First-principles data

## C$_{16}$H$_{16}$N$_6$O$_8$ (#5)
r²SCAN+rVV10 results
enthalpy of formation: -0.25 eV per atom

## SnVS2 (R-3m)
r²SCAN results
enthalpy of formation: -0.82 eV per atom

## Y$_5$As$_2$O$_{10}$Cl (#12)
r²SCAN results
enthalpy of formation: -3.15 eV per atom

## ZrPd6Pt2 (P42/mnm)
r²SCAN results
enthalpy of formation: -0.48 eV per atom